Simulation summary

[HSEsol] La2Sm2CdZnPdPtO12 (space group P-1): density = 8.37 g/cm³, energy above competing phases = 24 meV/atom
[HSE06] Tm2CS (space group R-3m) (remark: 4f levels left out): calculated band gap = 0.30 eV
[HSE06] NaPrTe2 (space group Fd-3m) (remark: 4f levels left out): calculated least direct gap = 1.62 eV, calculated band gap with spin-orbit coupling = 1.34 eV
[r2SCAN] tetragonal Mo₃B₂ (space group P4/mbm, #127): bulk modulus = 314 GPa
[r2SCAN] cubic TcGe (110) surface (space group P2₁3, #198): surface energy = 1.92 J/m2
[r2SCAN] tetragonal TiTaC₂ (space group I4₁/amd, #141): net moment = 0.00 μB/atom
[HSE06] cubic LiBa₄B₃N₆ (space group Im3̄m, #229): calculated band gap = 3.27 eV
[r2SCAN] SrIn2S4 (space group Cccm): bulk modulus = 36 GPa